Computed values

compound & space group & theory & remark & result & measured \\
\hline
SnS2 & I4/mmm & LDA & - & calculated band gap 0.00 eV & SnS2 (hexagonal, P-3m1): band gap 2.22 eV (300 K) \\
Na4CuI5 & Immm & mTASK & doubtful & hole mass (harmonic mean over directions) 2.054 m_e & - \\